## nonpolar o-phase (Pbcn) ZrO2 (011) film with 12 layers of metal ions and vacuum on both sides, indexed on a 5.0 × 5.6 × 5.2 Å cell, bare
r2SCAN+rVV10 results
remark: not checked against measurements; the Pbcn crystal isn't quite a minimum; the film left that phase as it relaxed, and what it became depends on the search; the k-mesh can miss a band edge
ionization energy averaged over both surfaces: 6.08 eV
depth of the conduction band minimum below the vacuum level, averaged over both faces: 1.81 eV
computed band gap (counting any surface states): 4.3 eV

## a free-standing (111) film of 5 cation layers cut from monoclinic (P21/c) HfO2, with 4 × (O replaced by 2 F) on each face per 49 Å² cell
one-shot HSE06 on r2SCAN+rVV10 orbitals and geometries results
remark: not checked against measurements; the k-mesh can miss a band edge
ionization energy averaged over both surfaces: 10.75 eV
depth of the conduction band minimum below the vacuum level, averaged over both faces: 4.82 eV
computed band gap (counting any surface states): 5.9 eV

## freestanding (010)-oriented Hf0.5Zr0.5O2 thin film 8 cation layers thick, cut from the ferroelectric orthorhombic Pca2_1 phase, polar axis c, Hf and Zr in alternate planes, with 2 × (O replaced by 2 F) on each face per 27 Å² cell
r2SCAN+rVV10 results
remark: the same calculation in HSE06 missed its lab check; the k-mesh can miss a band edge
ionisation energy I from bulk Ev (mean of top and bottom faces): 7.81 eV